Zr₂MoC₂ (P-6m2), on the lattice of Ti2MoC2; LDA; density of states within about 0.2 eV of the Fermi energy 0.308 states/eV per atom
IrCo4Ni3 (P3m1); r2SCAN+rVV10; density of states within about 0.2 eV of the Fermi energy 0.951 states/eV per atom; degree of spin polarisation around E_F -59.68 %; largest local magnetic moment (spin contribution) 1.963 μB
Hf₃Pd₂Al₃ (P-62m), on the lattice of Hf3Pd2In3; r²SCAN; density of states within about 0.2 eV of the Fermi energy 0.580 states/eV per atom
RhCuAl2 (P4/mmm); HSE06; density of states within about 0.2 eV of the Fermi energy 0.212 states/eV per atom; average electron speed at the Fermi level 9.730 10⁵ m/s
AgCu₃Zn₄ (P4/mmm); PBEsol; density of states within about 0.2 eV of the Fermi energy 0.247 states/eV per atom
BaYCu₂Ga₂ (P-3m1); r²SCAN; density of states within about 0.2 eV of the Fermi energy 0.615 states/eV per atom
Hg₂PbBi₅ (Cm), +0.8% biaxial strain in the (010) plane; PBEsol; density of states within about 0.2 eV of the Fermi energy 0.480 states/eV per atom; strain energy 0.295 meV per atom; mean biaxial stress (tension positive) 0.217 GPa
TiFe2Ga (Fm-3m); PBEsol (remark: doubtful: the cells may differ in a second way, such as a distortion that only some of them made, so their differences needn't come from the stated change); density of states within about 0.2 eV of the Fermi energy 0.859 states/eV per atom
HfAg (P4/nmm), +0.75% shear strain between [100] and [001]; BLYP; density of states within about 0.2 eV of the Fermi energy 0.549 states/eV per atom; average electron speed at the Fermi level 5.015 10⁵ m/s; strain energy 0.244 meV per atom; shear stress 0.517 GPa
Sc₂RuPt (Fm-3m); LDA; density of states within about 0.2 eV of the Fermi energy 0.316 states/eV per atom; average electron speed at the Fermi level 5.149 10⁵ m/s
Mg₄Sc₅Ni (P4/mmm), +1% uniaxial strain along [001]; r²SCAN; density of states within about 0.2 eV of the Fermi energy 0.845 states/eV per atom; strain energy 0.263 meV per atom; uniaxial stress (tension positive) 0.399 GPa
ZrTiVN3 (P3m1), +1.6% biaxial strain in the (0001) plane; r²SCAN; density of states within about 0.2 eV of the Fermi energy 0.526 states/eV per atom; strain energy 7.155 meV per atom; mean biaxial stress (tension positive) 6.814 GPa
FePdNi (Amm2); TM; density of states within about 0.2 eV of the Fermi energy 0.725 states/eV per atom; degree of spin polarisation around E_F -64.33 %; largest local magnetic moment (spin contribution) 2.961 μB
Cr3C2 (Cmcm), +2.4% uniaxial strain along [010], other dimensions held; PBEsol; density of states within about 0.2 eV of the Fermi energy 0.717 states/eV per atom; strain energy 8.032 meV per atom; uniaxial stress (tension positive) 12.24 GPa
Ag₂PdAl₃ (P3m1); r²SCAN (remark: doubtful); density of states within about 0.2 eV of the Fermi energy 0.284 states/eV per atom
SrAuBi (I4₁md); HSE06; density of states within about 0.2 eV of the Fermi energy 0.257 states/eV per atom